DFT results

r²SCAN+rVV10 gives Al4(P2S6)3 [C2] an Al RMS displacement per axis at 0 K of 0.055 Å, a P RMS displacement per axis at 0 K of 0.046 Å and a S RMS displacement per axis at 0 K of 0.053 Å.
r²SCAN predicts that CaMnOS [Cmc21] has a Ca RMS displacement per axis at 0 K of 0.050 Å, a Mn RMS displacement per axis at 0 K of 0.049 Å, an O RMS displacement per axis at 0 K of 0.059 Å and a S RMS displacement per axis at 0 K of 0.053 Å.
r²SCAN predicts that Hf2TiNi2Rh2As4 [Pm] has a Hf RMS displacement per axis at 0 K of 0.031 Å, a Ti RMS displacement per axis at 0 K of 0.043 Å, a Ni RMS displacement per axis at 0 K of 0.042 Å, a Rh RMS displacement per axis at 0 K of 0.037 Å and an As RMS displacement per axis at 0 K of 0.038 Å.
r²SCAN+rVV10 predicts that PtS2 [R-3m] has a Pt RMS displacement per axis at 0 K of 0.029 Å and a S RMS displacement per axis at 0 K of 0.046 Å.
r²SCAN gives Bi3Al5S12 [Ia-3d] a Bi RMS displacement per axis at 0 K of 0.042 Å, an Al RMS displacement per axis at 0 K of 0.052 Å and a S RMS displacement per axis at 0 K of 0.052 Å.
r²SCAN predicts that KAlF4 [P21/m] has a K RMS displacement per axis at 0 K of 0.060 Å, an Al RMS displacement per axis at 0 K of 0.045 Å and a F RMS displacement per axis at 0 K of 0.063 Å.
r²SCAN+U gives Sr2FeUO6 [P21/c] a Sr RMS displacement per axis at 0 K of 0.042 Å, a Fe RMS displacement per axis at 0 K of 0.042 Å, a U RMS displacement per axis at 0 K of 0.026 Å and an O RMS displacement per axis at 0 K of 0.062 Å.
r²SCAN predicts that SrZr4N6 [Cmcm] has a Sr RMS displacement per axis at 0 K of 0.037 Å, a Zr RMS displacement per axis at 0 K of 0.033 Å and a N RMS displacement per axis at 0 K of 0.053 Å.
r²SCAN gives keutschite (AgCu2AsS4) an Ag RMS displacement per axis at 0 K of 0.053 Å, a Cu RMS displacement per axis at 0 K of 0.055 Å, an As RMS displacement per axis at 0 K of 0.040 Å and a S RMS displacement per axis at 0 K of 0.053 Å.
r²SCAN+rVV10 predicts that ordered Rb0.5K0.5CdP [P-3m1] has a Rb RMS displacement per axis at 0 K of 0.053 Å, a K RMS displacement per axis at 0 K of 0.064 Å, a Cd RMS displacement per axis at 0 K of 0.043 Å and a P RMS displacement per axis at 0 K of 0.061 Å.
r²SCAN gives CsIO3 [Pmn21] a Cs RMS displacement per axis at 0 K of 0.047 Å, an I RMS displacement per axis at 0 K of 0.039 Å and an O RMS displacement per axis at 0 K of 0.074 Å.
r²SCAN predicts that CuAlCr4Se8 [F-43m] has a Cu RMS displacement per axis at 0 K of 0.049 Å, an Al RMS displacement per axis at 0 K of 0.050 Å, a Cr RMS displacement per axis at 0 K of 0.042 Å and a Se RMS displacement per axis at 0 K of 0.040 Å.
r²SCAN predicts that Ta4Co2N [Fd-3m] has a Ta RMS displacement per axis at 0 K of 0.027 Å, a Co RMS displacement per axis at 0 K of 0.040 Å and a N RMS displacement per axis at 0 K of 0.048 Å.
r²SCAN gives CuZnCr4Se8 [F-43m] a Cu RMS displacement per axis at 0 K of 0.048 Å, a Zn RMS displacement per axis at 0 K of 0.046 Å, a Cr RMS displacement per axis at 0 K of 0.043 Å and a Se RMS displacement per axis at 0 K of 0.040 Å.
r²SCAN+U predicts that FePdPt2O6 [Cmmm] has a Fe RMS displacement per axis at 0 K of 0.044 Å, a Pd RMS displacement per axis at 0 K of 0.030 Å, a Pt RMS displacement per axis at 0 K of 0.024 Å and an O RMS displacement per axis at 0 K of 0.049 Å.
r²SCAN+rVV10 gives BiSbS3 [Pnma] a Bi RMS displacement per axis at 0 K of 0.038 Å, a Sb RMS displacement per axis at 0 K of 0.044 Å and a S RMS displacement per axis at 0 K of 0.055 Å.
r²SCAN gives ZnWN2 [P63/mmc] a Zn RMS displacement per axis at 0 K of 0.043 Å, a W RMS displacement per axis at 0 K of 0.023 Å and a N RMS displacement per axis at 0 K of 0.049 Å.
r²SCAN gives CaGaF5 [C2/c] a Ca RMS displacement per axis at 0 K of 0.047 Å, a Ga RMS displacement per axis at 0 K of 0.037 Å and a F RMS displacement per axis at 0 K of 0.069 Å.
r²SCAN gives Na6(SO4)2ClF [Fm-3m] a Na RMS displacement per axis at 0 K of 0.066 Å, a S RMS displacement per axis at 0 K of 0.043 Å, a Cl RMS displacement per axis at 0 K of 0.061 Å, an O RMS displacement per axis at 0 K of 0.067 Å and a F RMS displacement per axis at 0 K of 0.059 Å.
r²SCAN predicts that Ca2ZnAsN [P21/m] has a Ca RMS displacement per axis at 0 K of 0.050 Å, a Zn RMS displacement per axis at 0 K of 0.045 Å, an As RMS displacement per axis at 0 K of 0.043 Å and a N RMS displacement per axis at 0 K of 0.060 Å.
r²SCAN gives K3BiO4 [P-1] a K RMS displacement per axis at 0 K of 0.061 Å, a Bi RMS displacement per axis at 0 K of 0.032 Å and an O RMS displacement per axis at 0 K of 0.069 Å.
r²SCAN predicts that BiScIrO6 [P-31c] has a Bi RMS displacement per axis at 0 K of 0.034 Å, a Sc RMS displacement per axis at 0 K of 0.044 Å, an Ir RMS displacement per axis at 0 K of 0.027 Å and an O RMS displacement per axis at 0 K of 0.058 Å.
r²SCAN+rVV10 gives SrLaCuTe2Se [Cmcm] a Sr RMS displacement per axis at 0 K of 0.049 Å, a La RMS displacement per axis at 0 K of 0.037 Å, a Cu RMS displacement per axis at 0 K of 0.058 Å, a Te RMS displacement per axis at 0 K of 0.040 Å and a Se RMS displacement per axis at 0 K of 0.043 Å.
r²SCAN+rVV10 gives Cs2RbPaSe4 [P2/m] a Cs RMS displacement per axis at 0 K of 0.058 Å, a Rb RMS displacement per axis at 0 K of 0.051 Å, a Pa RMS displacement per axis at 0 K of 0.032 Å and a Se RMS displacement per axis at 0 K of 0.047 Å.